Calculated properties

Formula & Space group & Case & Method & Remark & Result \\
\hline
Zr$_{2}$ZnAl$_{3}$ intermetallic & No. 166 & - & HISS & - & volume 17 Å³/atom \\
Ag$_{2}$GaAl$_{2}$ intermetallic & No. 10 & - & DFT (r2SCAN) & - & density 6.295 g/cm³; mean distance to the nearest neighbour 2.698 Å; lattice constant a 4.440 Å; lattice constant b 2.826 Å; lattice constant c 7.176 Å; β of the conventional cell 96.07 ° \\
Cs2Bi2O5 & P1 & - & EV93 & - & mean electronic relative permittivity 4.065; long-wavelength refractive index (mean over directions) 2.016 \\
platinum cobalt silicide PtCo$_{2}$Si$_{2}$ & No. 127 & - & WC & - & density of states within about 0.2 eV of the Fermi level 0.585 states/eV per atom \\
rhombohedral sodium lanthanum indium bromide NaLaIn2Br6 & R3, #146 & - & WC & doubtful: it includes the strain energy of another functional's geometry & energy of formation -1.4 eV/atom \\
yttrium platinum aluminum silicide Y$_{3}$PtAl$_{3}$Si$_{2}$ & No. 189 & - & hybrid DFT (HSE06) & - & volume 19 Å³/atom \\
scandium oxide ScO$_{2}$ & No. 12 & - & optB86b-vdW & - & calculated smallest direct gap 3.559 eV \\
MgZnHfTiN$_{4}$ & No. 10 & +1.2% (001) biaxial strain & DFT (r2SCAN) & - & lattice constant a 5.375 Å; lattice constant b 3.149 Å; lattice constant c 5.366 Å; density 7.228 g/cm³; mean distance to the nearest neighbour 2.155 Å; shortest distance from Hf to its first shell of neighbours 2.180 Å \\
MnCoPtAl intermetallic & No. 216 & - & DFT (r2SCAN) & - & energy of formation -0.7 eV/atom \\
La$_{2}$SSeH$_{2}$ & No. 164 & - & DFT (r2SCAN) & - & mean electron mass 0.43 m_e \\
NaIBr$_{6}$ & No. 148 & - & DFT (r2SCAN) & - & lowest optical phonon at the zone centre (negative if imaginary) 43.69 cm⁻¹; mean electronic relative permittivity 4.739; long-wavelength refractive index (mean over directions) 2.177 \\
Ga$_{2}$Al$_{3}$N$_{3}$P$_{2}$ & No. 160 & - & SevenNet-0 (machine-learned potential) & - & energy of formation -0.6 eV/atom \\